DFT results

MS0 run on Sr₃SeTe₂ [P3̄m1] finished: calculated band gap = 2.32 eV
TASK run on Ga₄SnSb₂Te [I4̄2m] finished: direction-averaged hole mass mh (harmonic mean) = 0.093 m0
LDA run on HfRhP [F4̄3m] finished: elastic modulus C44 = 80.51 GPa, Poisson's ratio (Hill) = 0.353, polycrystalline longitudinal sound velocity = 5.171 km s⁻¹, transverse elastic wave velocity in the polycrystal = 2.467 km s⁻¹, θD from the mean sound velocity = 322.8 K
BEEF-vdW run on Ta2Nb [I4/mmm] finished: DOS within ~0.2 eV of EF = 1.438 states/eV per atom, average Fermi velocity = 4.790 10⁵ m/s, Hill-averaged shear modulus GH = 56.81 GPa, E_Hill = 154.8 GPa, elastic modulus C11 = 261.4 GPa, elastic modulus C12 = 146.7 GPa
r2SCAN run on B2 LaIn finished: unit-cell parameter a = 3.957 Å, ρ = 6.800 g/cc, mean nearest-neighbour distance = 3.427 Å, average distance between La and its 8 nearest neighbours = 3.427 Å [lab value: a = 3.985 Å (CsCl type, 298 K)]
HSE06 run on CsCl-type RhIn, (110)-plane biaxial strain: -0.8% finished: DOS within ~0.2 eV of EF = 0.428 states/eV per atom, average Fermi velocity = 5.158 10⁵ m/s, E_strain = 1.915 meV per atom, average of the two in-plane principal stresses (tension taken as positive) = -2.238 GPa
SOGGA run on InGa₄AlSb₆ [P3m1], uniaxially strained by -4.5% along [112̄0] finished: E_strain = 14.55 meV per atom, uniaxial stress σ (positive in tension) = -3.646 GPa
PBEsol run on Mg₃MoP₄ [Pmn2₁], uniaxially strained by +1% along [100] finished: lowest Γ-point phonon frequency excluding acoustic modes (imaginary reported as negative) = 46.62 cm^-1
r2SCAN run on BeTe [Cmc2₁] finished: mean atomic volume = 22.7 A^3/atom
r2SCAN run on InAl3N4 [Amm2] finished: maximum first-shell bond length around nitrogen = 2.110 Å
r2SCAN+rVV10 run on In2AuAlSb2P2 [P1], on the lattice of In2GaAlSb2P2 finished: DOS within ~0.2 eV of EF = 0.556 states/eV per atom
HSE06 run on B₅P₃AsSb [R3m] finished: mean atomic volume = 13.2 A^3/atom
BEEF-vdW run on WMoNiAl [F-43m] finished: DOS within ~0.2 eV of EF = 0.846 states/eV per atom, average Fermi velocity = 3.044 10⁵ m/s
r2SCAN run on TiCrC [P4/nmm] (remark: doubtful) finished: lattice parameter c = 7.043 Å
r2SCAN run on In₄Bi [P3̄m1], uniaxially strained by -1.6% along [11̄00] finished: unit-cell parameter a = 3.435 Å, lattice parameter c = 13.40 Å, ρ = 7.990 g/cc, mean nearest-neighbour distance = 3.308 Å, minimum first-shell coordination distance d_min of In = 3.273 Å, maximum first-shell bond length around indium = 3.509 Å
rVV10 run on Cu₃Ga₃S₃Te₂Se [P31m] (remark: without LO-TO splitting) finished: ω_max(Γ) = 310 cm^-1
r2SCAN+rVV10 run on Ba₂SrSiCl₂ [Immm] finished: DOS within ~0.2 eV of EF = 0.157 states/eV per atom
BEEF-vdW run on CsAgPbF₆ [P312] finished: calculated minimum direct band gap = 1.317 eV
r2SCAN run on WRu₂Si [P4/mmm] finished: E_form = -0.37 eV atom⁻¹
HSE06 run on 9R-BaRuO₃, uniaxially strained by -1.2% along [112̄0] (remark: doubtful: the average over energy may be far from the value at the Fermi level itself, and can even change the other way) finished: DOS within ~0.4 eV of EF = 0.355 states/eV per atom
vdW-DF2 run on KHBr₂ [R3̄m] (remark: doubtful: it relaxed to a cell whose proportions differ from the given one's by over 8%) finished: direction-averaged hole mass mh (harmonic mean) = 2.136 m0, elastic modulus C11 = 11.34 GPa, elastic modulus C12 = 11.47 GPa, elastic modulus C13 = 13.95 GPa, elastic modulus C33 = 31.17 GPa
r2SCAN run on HfRhCo₄ [F4̄3m], cell parameters taken from NbRhCo₄ finished: net magnetization = 1.16 μ_B/atom
r2SCAN+D3(BJ) run on Ti3S3Se2Te [R3], +2.4% uniaxial strain along [0001] finished: calculated band gap = 0.00 eV
PBEsol run on La2NiZn [Amm2] (remark: without LO-TO splitting) finished: ω_max(Γ) = 182 cm^-1